Simulation summary

CrGdO3 (Pnma, orthorhombic) / r2SCAN+U / enthalpy of formation: -3.17 eV/atom
Cr2SiO4 (Fddd, orthorhombic) / r2SCANh / enthalpy of formation: -2.45 eV/atom